Simulation summary

* GeHfTi (space group No. 189), (10-10) face, t_film = 18.2 Å: r2SCAN computed band gap 0.00 eV
* Cu2LaY (space group No. 225), (110) face, t_film = 12.4 Å: r2SCAN computed band gap 0.00 eV
* Cu2ZnGeSe4 (CZGSe) (space group No. 42): optPBE-vdW computed band gap 0.00 eV; vs observed: Cu2ZnGeSe4 (phase not stated): band gap = 1.6 eV (direct)
* NiS4Ta2 (space group No. 164): PBEsol+SOC computed band gap 0.00 eV
* Ga3Ir2Pd (space group No. 123): r2SCAN+SOC computed band gap 0.00 eV
* Br4Fr5I (space group No. 71), (100) face, t_film = 10.5 Å: HSEsol computed band gap 4.14 eV
* VPd2Cu, (110) film, about 8 Å thick: HSE06 computed band gap 0.00 eV
* CsHgBiF6 (space group P312): LDA computed band gap 3.66 eV
* AsBiHg, (11-20) surface slab, ~8 Å thick, outermost Hg replaced by Zn: HSE06 computed band gap 0.44 eV
* TaNbV10 (space group C2/m): PBEsol+DMFT computed band gap 0.00 eV
* BaSrSI2 (space group P1): rVV10 computed band gap 2.63 eV
* AsGa4InP4 (space group No. 8): r2SCAN+SOC computed band gap 1.60 eV
* YPt2In, (010) film, about 9 Å thick (on the ordered crystal's own axes), with Ga for the outermost In: HSE06 computed band gap 0.00 eV
* In2PtSc (space group No. 139): r2SCAN computed band gap 0.00 eV
* Cu2SnS3, (010) film, about 11 Å thick (on the ordered crystal's own axes), with Se for the outermost S: HSE06 computed band gap 0.82 eV
* Sr2SeBr2 (space group R-3m), sheet, 2 layers: PBEsol+D3(BJ)+SOC computed band gap 3.26 eV